- YNi2Ga3 (P6/mmm, hexagonal): r2SCAN meta-GGA plasma frequency 5.01 eV, rms Fermi velocity 5.95 ×10⁵ m/s, resistivity times mean free path 12.4 ×10⁻¹⁶ Ω m², lowest plasma frequency 4.96 eV, highest plasma frequency 5.12 eV, resistivity times mean free path along best axis 12.3 ×10⁻¹⁶ Ω m²